Crystal & Case & Theory & Remark & Result \\
\hline
Sc-terminated ScSi(010) with one Si atom 5.4 Å below the surface replaced by Ga & lattice constants c < a < b & BEEF-vdW on rescaled rev-vdW-DF2 geometries & the same calculation in rev-vdW-DF2 missed its lab check on pure metals & Ga-on-Si defect formation energy E$_{f}$ (chemical potentials: gas-phase GaH$_{3}$ − 3/2 H$_{2}$ for Ga, elemental solid for Si) -0.89 eV \\
Ir in place of one Rh atom 4.5 Å below the stepped Rh(211) surface & - & RPBE on rescaled rev-vdW-DF2 geometries & the same calculation in rev-vdW-DF2 missed its lab check on pure metals & E$_{f}$(Ir_Rh) with respect to solid Ir and Rh -0.07 eV \\
Si-terminated ZrSi$_{2}$(021) with one Zr atom 1.1 Å below the surface replaced by Hf & lattice constants c < a < b & RPBE on rescaled rev-vdW-DF2 geometries & the same calculation in rev-vdW-DF2 missed its lab check on pure metals & E$_{f}$(Hf_Zr) with respect to solid Hf and Zr 0.25 eV; segregation energy relative to the equivalent site 4.6 Å below the surface (negative if this site is favored) -0.02 eV \\
Si/Ti-terminated (131) surface of C54-type TiSi$_{2}$ containing one Sb-on-Ti point defect 2.8 Å deep & indexed with a < b < c, Sb off-site after relaxation & r²SCAN+rVV10 on rescaled rev-vdW-DF2 geometries & the same calculation in rev-vdW-DF2 missed its lab check on pure metals; a host atom moved far off its site & Sb-on-Ti defect formation energy E$_{f}$ (chemical potentials: gas-phase SbH$_{3}$ − 3/2 H$_{2}$ for Sb, elemental solid for Ti) 3.47 eV; segregation energy relative to the equivalent site 4.6 Å below the surface (negative if this site is favored) -0.10 eV \\